DFT results

We ran r2SCAN on R-3c α-Ga2O3 with 1.56% W_Ga (W concentration 6.5×10²⁰ cm⁻³) (periodic array of neutral dopants, at the undoped r2SCAN lattice, no spin-orbit coupling) (remark: not checked against measurements) and found that its W d-band center (minority spin, in the conduction band) relative to the valence band maximum is 6.06 eV, its onset of the minority-spin W d-derived conduction-band states above the VBM is 5.91 eV, its E_top of the minority-spin W d conduction-band level − E_VBM is 6.22 eV, its filling of the minority-spin CB level with W d character is 0.0 % and its percentage of the minority-spin W d level in the conduction band residing on the W atom is 60 %.